## Ge(001) 2×1 surface without co-adsorbates, reaction AsH* → As* + H* (decomposition of an adsorbed fragment; the group's H moves to a surface Ge atom that is two bonds from its site) bridging the two atoms of one dimer (Ge and Ge), cell cross-section 2.56 nm² parallel to the surface
r2SCAN+rVV10 results
zero-point correction to the activation barrier: -0.07 eV
zero-point correction to the reaction energy: -0.01 eV

## hydroxylated monoclinic HfO2(-111) surface with terminal and bridging OH densities of 2.3 and 2.3 nm⁻², respectively, reaction O-H* + W(NtBu)2(NMe2)2 → O-W(NtBu)2(NMe2)* + HNMe2 (first ligand exchange), cell cross-section 1.31 nm² parallel to the surface
r2SCAN+rVV10 results
zero-point correction to the activation barrier (from the adsorbed state): -0.06 eV
zero-point correction to the transition-state energy (relative to the separated reactants): -0.04 eV
zero-point correction to the adsorption energy before reaction: 0.02 eV
zero-point correction to the reaction energy (from the separated reactants to the separated products): -0.01 eV

## bare (10-10) face of AlN, reaction AlCl3(g) → AlCl2* + Cl* (dissociative adsorption; AlCl2 goes to the N atom and Cl to the Al atom) at two top atoms that face each other across a trough (bare Al and bare N), calculated in a cell of 1.23 square nanometers
r2SCAN+rVV10 results
zero-point correction to the activation barrier (from the adsorbed state): -0.01 eV
zero-point correction to the transition-state energy (relative to the separated reactants): 0.01 eV
zero-point correction to the adsorption energy before reaction: 0.02 eV
zero-point correction to the reaction energy (from the separated reactants to the product): 0.01 eV

## clean silicon (001) 2×1 surface with SB steps of the rebonded type, reaction NH3(g) → NH2* + H* (dissociative adsorption) at the two atoms of the upper terrace's last dimer (bare Si and bare Si), cell cross-section 4.73 nm² parallel to the surface
r2SCAN+rVV10 results
remark: the steps were kept buckled, though a level form with spins is lower in some methods
zero-point correction to the activation barrier (from the adsorbed state): -0.20 eV
zero-point correction to the transition-state energy (relative to the separated reactants): -0.06 eV
zero-point correction to the adsorption energy before reaction: 0.14 eV
zero-point correction to the reaction energy (from the separated reactants to the product): -0.01 eV

## bare (10-10) surface of wurtzite ZnO, reaction MeOH → OMe* + H* (dissociative adsorption), cell cross-section 1.34 nm² parallel to the surface
r2SCAN+rVV10 results
zero-point correction to the activation barrier (from the adsorbed state): -0.13 eV
zero-point correction to the transition-state energy (relative to the separated reactants): -0.07 eV
zero-point correction to the adsorption energy before reaction: 0.06 eV
zero-point correction to the reaction energy (from the separated reactants to the product): 0.00 eV

## β-Si3N4(0001) with 6.0 NH2 and 6.0 NH per nm², reaction Al-N-H* + AlMe3 → Al-N-AlMe2* + CH4 (next cycle's ligand exchange; following N-H* + AlMe3 → N-AlMe2* + CH4 and then N-AlMe2* + NH3 → N-AlMe(NH2)* + CH4 and then N-AlMe(NH2)* + NH3 → N-Al(NH2)2* + CH4; the grafted Al is bonded to one N and two NH2 of the surface), 1.50 nm² cell
r2SCAN+rVV10 results
remark: other bonds change too
zero-point correction to the activation barrier (from the adsorbed state): -0.04 eV
zero-point correction to the transition-state energy (relative to the separated reactants): 0.02 eV
zero-point correction to the reaction energy (from the separated reactants to the separated products): 0.10 eV

## α-cristobalite SiO2(101) with 4.9 single silanols per nm², reaction O-H* + Cr(acac)3 → O-Cr(acac)2* + Hacac (first ligand exchange), 1.63 nm² cell
r2SCAN+rVV10 results
remark: the saddle may be that of another motion
zero-point correction to the activation barrier (from the adsorbed state): -0.02 eV

## adsorbate-free In2O3(111) (bixbyite), ligand transfer O* + SOF2 → O-SOF* + F*, which hands F to a top In atom (originally bonded to 5 O), simulation cell with a 1.78 nm² cross-section parallel to the surface
r2SCAN+rVV10 results
remark: a ligand has nearly transferred in the adsorbed state
zero-point correction to the activation barrier (from the adsorbed state): -0.03 eV
zero-point correction to the adsorption energy before reaction: 0.04 eV

## dimerized Si0.5Ge0.5(100) with OH at the Si end and H at the Ge end of each dimer, on alternating sides of the row, etch step (*Ge)2(*GeH)Si(OH) + HF(g) + HF(g) → (*Ge)2SiF(OH) + *GeH2 + HF(g) (HF breaking the Si-Ge dimer bond, with a second HF as the proton's relay), central Si with r(Si–O) = 1.66 Å and r(Si–Ge) = 2.39, 2.39, 2.46 Å before reaction, scissile bond 2.46 Å, A_cell = 1.22 nm²
r2SCAN+rVV10 results
remark: one random arrangement of the alloy
zero-point correction to the activation barrier (from the adsorbed state): -0.15 eV
zero-point correction to the transition-state energy (relative to the separated reactants): 0.02 eV
zero-point correction to the co-adsorption energy of both molecules before reaction: 0.17 eV
zero-point correction to the reaction energy (from the separated reactants to the separated products): 0.03 eV